DFT results

Within the RPA on a reaction (on r2SCAN's orbitals, with some energies from r2SCAN), hexagonal BeLiKH₄ (P6₃) (remark: from its rivals) is found to have an average energy to remove all H₂ in the random phase approximation of 1.35 eV per molecule.

Within the RPA on a reaction (on r2SCAN's orbitals), Ca2FeH6 (Fm-3m) is found to have an average energy to remove all H₂ in the random phase approximation of 1.64 eV per molecule.